First-principles data

When an O atom (bonded to 3 In; 2.62 Å from the defect) at interstitial H (charge +1; as a hydroxyl; nearest metals Zn at 2.4 Å, In at 2.8 Å, In at 2.8 Å, In at 2.9 Å and In at 3.2 Å) in amorphous InZnO_x (In/Zn = 2/1) is calculated with r²SCAN (remark: such values missed their lab check; a learned potential made the glass), the quadrupole coupling C_Q of ¹⁷O is 4.04 MHz and the field-gradient asymmetry η is 0.64.
We ran HSE06 on r2SCAN geometries on an O atom (bonded to 3 Ga at 1.83 to 1.96 Å) in amorphous 1:4:1 indium-gallium-zinc oxide (pristine structure from quench run 4) (remark: such values missed their lab check; a learned potential made the glass) and found that its quadrupole coupling C_Q of ¹⁷O is 6.61 MHz.
When an O atom (bonded to 1 In and 2 Ga at 1.86 to 2.15 Å) in amorphous 3:1:1 indium-gallium-zinc oxide (pristine structure from quench run 8) is calculated with HSE06 on r2SCAN geometries (remark: such values missed their lab check; a learned potential made the glass), the quadrupole coupling C_Q of ¹⁷O is 5.30 MHz.
When an O atom (bonded to 2 In and 1 Ga; to 3 In and 1 Ga without the defect; 2.49 Å from the defect) at an O vacancy with one H 2.8 Å away (charge -1; as H on metal; the missing O was bonded to 1 In, 1 Ga and 2 Zn; the metals nearest to the vacant site are Ga at 1.5 Å, In at 1.8 Å, Zn at 2.7 Å, Zn at 2.9 Å and Zn at 3.0 Å) in amorphous In-Ga-Zn oxide (In:Ga:Zn = 3:1:2) is calculated with HSE06 on r2SCAN geometries (remark: such values missed their lab check; a learned potential made the glass; it may ionize in a larger cell; metals trap two of the electrons, and in HSE06 such forms are almost never as stable as charge +1), the quadrupole coupling C_Q of ¹⁷O is -3.30 MHz.